Computed values

Within HSE06 hybrid DFT, YCuSTe (space group P2₁/c) is found to have a formation enthalpy of -1.39 eV atom⁻¹.

Ag₂GeS₂Se (space group Cmc2₁) was studied in N12 (remark: doubtful: it includes the strain energy of another functional's geometry), where its formation enthalpy equals -0.18 eV atom⁻¹.

Sc5Fe (space group C2/m) was studied in r2SCAN meta-GGA, where its formation enthalpy equals 0.04 eV atom⁻¹.

A sheet of Li2IrCl6 (space group R-3) (1 layer) was studied in vdW-DF (remark: doubtful: it includes the strain energy of another functional's geometry), where its formation enthalpy equals -1.21 eV atom⁻¹.

TaPtSe₃Te (space group Cm) was studied in HSE06+D3(BJ), where its formation enthalpy equals -0.52 eV atom⁻¹.

NpAsS (space group P4/nmm) was studied in MS1 (remark: doubtful: it includes the strain energy of another functional's geometry), where its formation enthalpy equals -0.90 eV atom⁻¹.

TiAg₂ (space group P6/mmm) was studied in r2SCAN meta-GGA, where its formation enthalpy equals 0.11 eV atom⁻¹.

ZnAl2Se2S2 (space group P-42m) was studied in MS1, where its formation enthalpy equals -0.98 eV atom⁻¹.

Within HSE06 hybrid DFT, Co₂Fe (space group I4/mcm) (remark: doubtful: it includes the strain energy of another functional's geometry) is found to have a formation enthalpy of 0.24 eV atom⁻¹.

Within DFT (PBEsol), InAlBP3 (space group P3m1) is found to have a formation enthalpy of -0.07 eV atom⁻¹.

Within DFT (PBEsol), ordered Al₀.₅In₁.₅Cu (space group Fmm2) is found to have a formation enthalpy of -0.01 eV atom⁻¹.

Mg₄AlSn (space group P4/mmm) was studied in DFT (PBEsol), where its formation enthalpy equals -0.02 eV atom⁻¹.

Within PET-OMAD-S (machine-learned potential), Pd₇Cu₂ (space group C2/m) is found to have a formation enthalpy of -0.05 eV atom⁻¹.

Within HSE06 hybrid DFT, Ti₂Co₃Cu₃ (space group Fmmm) is found to have a formation enthalpy of 0.12 eV atom⁻¹.

Within WC, Ni2CuAg5Al2 (space group Pm) is found to have a formation enthalpy of 0.12 eV atom⁻¹.

Within r2SCAN meta-GGA, Pd₃Tl₂SeS (space group R3m) is found to have a formation enthalpy of -0.42 eV atom⁻¹.

Within DFT (PBEsol), Y₃Zn₂Ag (space group P-3m1) is found to have a formation enthalpy of -0.35 eV atom⁻¹.

Within HSE06 hybrid DFT, BaScCuSe₃ (space group P2₁/m) is found to have a formation enthalpy of -1.72 eV atom⁻¹.

Within DFT-LDA, ordered Zn₀.₄Cd₀.₂Hg₀.₄Se₀.₄Te₀.₆ (space group P1) is found to have a formation enthalpy of -0.25 eV atom⁻¹.

Fe₆Pt₃PdNi₂ (space group P4/mmm) was studied in mBEEF (remark: doubtful: it includes the strain energy of another functional's geometry), where its formation enthalpy equals -0.27 eV atom⁻¹.

Within DFT (PBEsol), ordered In₀.₄Al₀.₆P₀.₈Sb₀.₂ (space group Cm) is found to have a formation enthalpy of -0.34 eV atom⁻¹.

Within vdW-DF3-opt1, ordered Hf₀.₅Ti₃.₅AlN₃ (space group P3m1) is found to have a formation enthalpy of -1.68 eV atom⁻¹.

Pd₇SnP₂ (space group Fmmm) was studied in PET-OMat-S (machine-learned potential), where its formation enthalpy equals -0.52 eV atom⁻¹.

Within HSE06 hybrid DFT, Ga3AlN3P (space group R3m) is found to have a formation enthalpy of -0.52 eV atom⁻¹.